Simulation summary

PBE predicts that Sb<sub>Ge</sub> (next to 1 Ge and 3 Sn) in SnSi<sub>2</sub>Ge<sub>3</sub> (P3m1) (1 of 12 replaced) (remark: doubtful) has an electronic DOS in a window of about ±0.4 eV centered on the Fermi energy of 0.176 states/eV per atom.
LDA predicts that Zn substituting for Ga (next to 4 P) in Ga3P2Sb (P3m1) (16.7% Zn) has an electronic DOS in a window of about ±0.4 eV centered on the Fermi energy of 0.167 states/eV per atom.
r2SCAN+SOC predicts that Hf<sub>4</sub>Zr<sub>3</sub>IrSi<sub>8</sub> (Pm) has an electronic DOS in a window of about ±0.4 eV centered on the Fermi energy of 0.376 states/eV per atom.
PBEsol predicts that Eu substituting for Sr in SrHfP2 (R-3m) (1 in 7) has an electronic DOS in a window of about ±0.4 eV centered on the Fermi energy of 0.336 states/eV per atom, a spin polarisation of the electronic states near the Fermi level of 49.22 %, a total magnetization of the cell of 6.743 μB and a maximum site-projected spin moment of 6.546 μB.
PBE predicts that Fe<sub>Ni</sub> in LuNi<sub>2</sub>B<sub>2</sub>C (I4/mmm) (10% Fe-doped) has an electronic DOS in a window of about ±0.4 eV centered on the Fermi energy of 0.311 states/eV per atom.
revTPSS gives V<sub>W</sub> (q = 0) in TaWMoN<sub>3</sub> (P3m1) (24 atoms/cell) an electronic DOS in a window of about ±0.4 eV centered on the Fermi energy of 0.259 states/eV per atom.
PBEsol gives TiTaCo<sub>6</sub> (P4/mmm) an electronic DOS in a window of about ±0.4 eV centered on the Fermi energy of 1.136 states/eV per atom.
PBEsol gives LaY<sub>2</sub> (P-6m2) an electronic DOS in a window of about ±0.4 eV centered on the Fermi energy of 1.678 states/eV per atom.
PBEsol predicts that B substituting for C in Lu6ZnSnC2 (P4/mmm) (1 in 6) has an electronic DOS in a window of about ±0.4 eV centered on the Fermi energy of 0.464 states/eV per atom.
PBE gives B1 HgTe an electronic DOS in a window of about ±0.4 eV centered on the Fermi energy of 0.504 states/eV per atom.
PBEsol predicts that Pd<sub>2</sub>PtCo<sub>3</sub>O<sub>6</sub> (C2/m) has an electronic DOS in a window of about ±0.4 eV centered on the Fermi energy of 0.297 states/eV per atom and an energy of mixing ΔE<sub>mix</sub> (reference states: PdCoO<sub>2</sub> and PtCoO<sub>2</sub>, both in space group R-3m) of 2.225 meV per atom.
PBE predicts that ordered Sn<sub>0.5</sub>Ge<sub>0.5</sub>C (P2<sub>1</sub>/m) has an electronic DOS in a window of about ±0.4 eV centered on the Fermi energy of 0.072 states/eV per atom and an energy of mixing ΔE<sub>mix</sub> (reference states: GeC and SnC, both in space group R-3m) of 32.62 meV per atom.
PBE predicts that Bi<sub>Se</sub> in TaNbSe<sub>2</sub>Te<sub>2</sub> (P-6m2) (1 of 8 replaced) (remark: doubtful) has an electronic DOS in a window of about ±0.4 eV centered on the Fermi energy of 0.817 states/eV per atom.
PBEsol gives V<sub>Co</sub> (q = 0) in TiNbCo<sub>4</sub> (F-43m) (24 atoms/cell) an electronic DOS in a window of about ±0.4 eV centered on the Fermi energy of 1.403 states/eV per atom.
vdW-DF-cx predicts that TaVN<sub>2</sub> (P3m1) has an electronic DOS in a window of about ±0.4 eV centered on the Fermi energy of 0.499 states/eV per atom.
PBEsol predicts that Mn substituting for Ni in rammelsbergite (NiAs2) (Pnnm) (25% Mn) has an electronic DOS in a window of about ±0.4 eV centered on the Fermi energy of 0.342 states/eV per atom.